Calculated properties

According to r²SCAN, hexagonal NaSnN (P6$_3$mc) (-3% strain applied along the [0001] axis) has a theoretical band gap of 1.6 eV. According to GFN1-xTB (tight binding), monoclinic Ge$_2$Si$_3$ (Cm) has a hole eff. mass (directional harmonic avg.) of 0.212 m_e. According to GGA-PBE, trigonal InBP$_2$ (P3m1) has an atomic volume of 18 Å3/atom. According to GGA-PBEsol, Ce1 Ru2 Si2 (I4/mmm, tetragonal) (ε_biax = -0.5% in the (001) plane) has a min. optical phonon freq. at Γ (imag. as negative) of 118.3 1/cm. According to DFT-LDA, tetragonal La$_2$MnAlO$_6$ (P4/mmm) has a net magnetization of 0.3 Bohr magnetons per atom. According to GGA-PBEsol, monoclinic Co$_6$Pd (C2/m) ((100) in-plane biaxial strain of -1%) has a net magnetization of 1.5 Bohr magnetons per atom. According to MACE-MPA-0 (machine-learned potential), rhombohedral LaSc$_2$BiO$_6$ (R32) has a ΔE$_f$ of -3.0 eV/atom. At the DFT-LDA level, HgZnS2 (P3m1) (-1.6% biaxial strain in the (0001) plane) shows an E$_{strain}$ of 4.069 meV/atom and a half-trace of the in-plane stress tensor (compression negative) of -1.802 GPa. At the PW91 level, orthorhombic SnSiO$_4$ (Cmmm) (biaxially strained by +1.5% in the (010) plane, cell otherwise fixed) shows an E$_{strain}$ of 9.315 meV/atom and a half-trace of the in-plane stress tensor (compression negative) of 9.159 GPa. According to HSE06@PBE, orthorhombic NaOH (Pbcm) ((010) in-plane biaxial strain of +1.5%) has a theoretical E$_g$^dir of 5.111 eV. According to SevenNet-0 (machine-learned potential), cubic Pt$_2$BeGa (Fm$\bar{3}$m) (remark: doubtful: the cell is unstable against strain in DFT) has an elastic stiffness constant C$_{11}$ of 103.7 GPa, an elastic stiffness constant C$_{12}$ of 168.4 GPa and an elastic stiffness constant C$_{44}$ of -328.6 GPa. According to GGA-PBEsol, rhombohedral RuNiSi$_4$ (R$\bar{3}$m) (using the RuIrSi$_4$ cell parameters) has an average nearest-neighbor distance ⟨d$_{NN}$⟩ of 2.429 Å and a mean distance between the nickel site and the 8 closest atoms of 2.418 Å. According to GGA-PBEsol, w-BN (P63mc) (+0.8% biaxial strain in the (11-20) plane) has a min. optical phonon freq. at Γ (imag. as negative) of 466.3 1/cm, a mean clamped-ion dielectric constant of 4.661 and a direction-averaged n(0) of 2.159. In experiments on unstrained BN (phase not stated), the refractive index is 2.1. In experiments on unstrained BN (zincblende, F-43m), the electronic permittivity is 4.5. At the rev-vdW-DF2 level, monoclinic Sn$_7$CdO$_8$ (Cm) shows a mean distance between the cadmium site and the 2 closest atoms of 2.245 Å. At the PBE+U level, orthorhombic RbMgVF$_6$ (Imma) shows an a-axis length of 7.299 Å, a unit-cell edge length b of 7.524 Å and a lattice constant c of 10.46 Å. At the r²SCAN level, tetragonal Ca$_4$CCl$_4$ (I4/mmm) shows an average electron effective mass of 0.43 m_e. At the GGA-PBEsol level, cubic SnZn$_3$Hf$_4$O$_{12}$ (Im$\bar{3}$) (+0.8% strain applied along the [110] axis) shows an E$_{strain}$ of 0.438 meV/atom and an applied uniaxial stress (σ > 0 for tension) of 1.638 GPa. According to GGA-PBE, tetragonal Sr$_2$LaTaO$_6$ (P4/mmm) has a ΔE$_f$ of -2.8 eV/atom. According to MACE-MPA-0+D3(BJ) (machine-learned potential), TiPBr (P3m1) has a ΔE$_f$ of -0.9 eV/atom. At the GGA-PBEsol level, Bi1 Ge1 Sb1 Te4 (R3m, rhombohedral) (ε_biax = +2% in the (0001) plane) shows an atomic volume of 30 Å3/atom. According to r²SCAN, trigonal LaYO$_3$ (P3m1) has an atomic volume of 15 Å3/atom. At the GGA-PBEsol level, rhombohedral Ca$_6$MgTl (R$\bar{3}$m) shows a density of states within about 0.2 eV of the Fermi energy of 0.847 states/eV per atom. According to r²SCAN, CsRbVF5 (Cmcm) has a net magnetization of 0.2 Bohr magnetons per atom. According to PBE+U, cubic LiEu$_4$B$_3$N$_6$ (Im$\bar{3}$m) has a net magnetization of 2.0 Bohr magnetons per atom.